Computed values

[r²SCAN+rVV10] YSi(111) [Cmcm] on a BaGeO3(001) [P212121] substrate (remark: this method failed a lab check: work of separation): work of separation (WoS) = 0.775 J/m²
[r²SCAN+rVV10] Ag(111) [Fm-3m] on a Ba5Sb4(201) [Cmce] substrate, coincidence cell 2 (remark: this method failed a lab check: work of separation): work of separation (WoS) = 1.20 J/m²
[r²SCAN+rVV10] YSi2(001) [I41/amd] on a Bi(0001) [R-3m] substrate: work of separation (WoS) = 0.688 J/m², shortest interfacial contact distance = 2.92 Å, contact potential V_c = 0.330 eV
[r²SCAN+rVV10] Na(110) [Im-3m] on a MnSb(10-10) [P63/mmc] substrate, coincidence cell 2: work of separation (WoS) = 1.26 J/m², shortest interfacial contact distance = 3.06 Å, contact potential V_c = -1.73 eV
[r²SCAN+rVV10] Imma BaAg2(011) on Fm-3m TiN(100), fit 2: work of separation (WoS) = 0.829 J/m², shortest interfacial contact distance = 2.58 Å, contact potential V_c = -0.478 eV
[r²SCAN+rVV10] LaPt2(110) [Fd-3m] on an YPt2(110) [Fd-3m] substrate: work of separation (WoS) = 3.73 J/m², shortest interfacial contact distance = 2.68 Å, contact potential V_c = -1.83 eV
[r²SCAN+rVV10] Pnma Nb2C(100) on P63/mmc La(0001): work of separation (WoS) = 2.84 J/m², shortest interfacial contact distance = 2.66 Å, contact potential V_c = 0.206 eV
[r²SCAN+rVV10] Ni2B(110) [I4/mcm] on a PbS(100) [Fm-3m] substrate, coincidence cell 2 (remark: this method failed a lab check: work of separation): work of separation (WoS) = 2.02 J/m²
[r²SCAN+rVV10] Pnma NaMgF3(001) on I-42d CuInS2(110): work of separation (WoS) = 0.776 J/m², shortest interfacial contact distance = 2.21 Å, interface dipole barrier = -0.870 eV
[r²SCAN+rVV10] Pna21 MgGeN2(120) on Cmcm KCuO2(110): work of separation (WoS) = 1.11 J/m², shortest interfacial contact distance = 1.93 Å, interface dipole barrier = 2.73 eV
[r²SCAN+rVV10] MgSe(100) [Fm-3m] on a SrO(100) [Fm-3m] substrate: work of separation (WoS) = 0.462 J/m², shortest interfacial contact distance = 1.93 Å, interface dipole barrier = 1.15 eV
[r²SCAN+rVV10] CaAgP(10-10) [P-62m] on a BaSnO3(100) [Pm-3m] substrate: work of separation (WoS) = 2.18 J/m², shortest interfacial contact distance = 2.30 Å, interface dipole barrier = -1.25 eV
[r²SCAN+rVV10] RbIO3(11-20) [R3m] on a Ca2Nb2O7(110) [Fd-3m] substrate: work of separation (WoS) = 0.645 J/m², shortest interfacial contact distance = 2.11 Å, interface dipole barrier = 0.393 eV
[r²SCAN+rVV10] Ti(0001) bonded to Ti2N(111) (anti-rutile type): interfacial cleavage energy = 3.91 J/m², adhesion work (no more than twice the surface energy of the metal) = 3.91 J/m², contact angle (CA) = 51.3 degrees, interlayer distance at the interface = 1.24 Å
[r²SCAN+rVV10] P6222 NbGe2(0001) on Ibam SiSe2(010) (remark: this method failed a lab check: work of separation): work of separation (WoS) = 0.798 J/m²
[r²SCAN+rVV10] AlAs(100) [F-43m] on a Pb2ZrTiO6(110) [I4mm] [perovskite (100)] substrate: work of separation (WoS) = 1.77 J/m², shortest interfacial contact distance = 1.83 Å, interface dipole barrier = 2.17 eV
[r²SCAN+rVV10] BaNiO3(10-10) [P63/mmc] on a K2SiF6(111) [Fm-3m] substrate: work of separation (WoS) = 0.515 J/m², shortest interfacial contact distance = 2.81 Å, interface dipole barrier = -0.125 eV
[r²SCAN+rVV10] TlInS2(0001) [P63/mmc] on a SrTiO3(100) [Pm-3m] substrate: work of separation (WoS) = 0.239 J/m², shortest interfacial contact distance = 3.07 Å, interface dipole barrier = 0.361 eV
[r²SCAN+rVV10] Zr2Ni(110) [I4/mcm] on a Sr2ZnN2(001) [I4/mmm] substrate, coincidence cell 3 (remark: this method failed a lab check: work of separation): work of separation (WoS) = 2.11 J/m²
[r²SCAN+rVV10] InSb(110) [F-43m] on a NiF2(110) [P42/mnm] substrate: work of separation (WoS) = 0.885 J/m², shortest interfacial contact distance = 2.28 Å, interface dipole barrier = -1.25 eV
[r²SCAN+rVV10] InSe(0001) [R3m] on a RbHoSe2(0001) [R-3m] substrate: work of separation (WoS) = 0.296 J/m², shortest interfacial contact distance = 3.63 Å, interface dipole barrier = 2.77 eV
[r²SCAN+rVV10] bilayer NbNi2Te3 (remark: this method failed a lab check: work of separation): reversible work of separation per unit interface area = 0.356 J/m²
[r²SCAN+rVV10] TiO2(112) [I41/amd] on a SrWO4(001) [I41/a] substrate: work of separation (WoS) = 1.33 J/m², shortest interfacial contact distance = 2.20 Å, interface dipole barrier = 1.26 eV
[r²SCAN+rVV10] Ru2B3(10-11) [P63/mmc] on an Au(111) [Fm-3m] substrate: work of separation (WoS) = 3.06 J/m², shortest interfacial contact distance = 2.18 Å, contact potential V_c = 0.190 eV